DFT results

Compound	Space group	Case	Theory	Remark	Result
Sm3SbO3	C2/m	-	r2SCAN meta-GGA	-	centroid of the Sm-projected phonon DOS 126 cm^-1; centroid of the Sb-projected phonon DOS 105 cm^-1; centroid of the O-projected phonon DOS 373 cm^-1
Ba2IrO5	Pnma	temperature: 600 K	r2SCAN meta-GGA	-	κ_lat (a axis) 0.82 W/(m·K); κ_L,b 1.4 W/(m·K); lattice part of the thermal conductivity along c 0.72 W/(m·K)
TlAgHfCl6	P-31c	-	r2SCAN+rVV10	has imaginary modes	maximum imaginary frequency in the phonon spectrum (given as negative) -25 cm^-1; highest lattice vibrational frequency 325 cm^-1
InGeAsS	P3m1	temperature: 600 K	r2SCAN+rVV10	-	median group velocity of heat-carrying phonons along the direction of lowest thermal conductivity 0.89 km/s; median lifetime of the phonons responsible for heat conduction along the hardest heat-flow direction 37 ps
NbOBr3	P-42_1m	-	r2SCAN+rVV10 and r2SCAN	-	max. longitudinal piezo coefficient e 0.01 C m⁻²; maximum d_33 over all directions 0.3 pC/N; maximum shear piezoelectric charge constant 1.8 pC/N; abs(d_h) 0.0 pC/N; highest longitudinal piezoelectric coefficient g 4.6 mV m/N; largest squared electromechanical coupling coefficient for thickness vibration 0.0 %
Cr2VS4	Cm	-	r2SCAN meta-GGA	without LO-TO splitting	top zone-centre optical mode 376 cm^-1
Ca3Rh(CN)3	P6_3/m	n-type conduction	HSE06 with spin–orbit coupling	-	Seebeck coefficient S at T = 900 K and doping concentration 1e+18 cm⁻³ -605 μV/K; Seebeck coefficient S at T = 900 K and doping concentration 1e+19 cm⁻³ -414 μV/K; Seebeck coefficient S at T = 900 K and doping concentration 1e+20 cm⁻³ -223 μV/K; Seebeck coefficient S at T = 900 K and doping concentration 1e+21 cm⁻³ -76 μV/K
Zr6RuSb2	P-62m	-	r2SCAN meta-GGA	-	a-axis plasma energy 2.0 eV; plasma frequency ω_p along c 4.3 eV
BaAgBiSe3	P21/m	-	r2SCAN+rVV10	-	centroid of the Ag-projected phonon DOS 79 cm^-1; centroid of the Ba-projected phonon DOS 81 cm^-1; centroid of the Bi-projected phonon DOS 72 cm^-1; centroid of the Se-projected phonon DOS 121 cm^-1
LiCu2P2	I4/mmm	-	r2SCAN meta-GGA	-	a-axis plasma energy 4.8 eV; plasma frequency ω_p along c 5.0 eV
ilmenite-type LiNbO3	-	valence-band holes	HSE06 with spin–orbit coupling	-	Seebeck coefficient S at T = 300 K and doping concentration 1e+18 cm⁻³ 746 μV/K; Seebeck coefficient S at T = 300 K and doping concentration 1e+19 cm⁻³ 548 μV/K; Seebeck coefficient S at T = 300 K and doping concentration 1e+20 cm⁻³ 351 μV/K; Seebeck coefficient S at T = 300 K and doping concentration 1e+21 cm⁻³ 164 μV/K
MgMoTeO6	P2_12_12	-	r2SCAN+rVV10	-	centroid of the Mg-projected phonon DOS 294 cm^-1; centroid of the Mo-projected phonon DOS 285 cm^-1; centroid of the Te-projected phonon DOS 184 cm^-1; centroid of the O-projected phonon DOS 440 cm^-1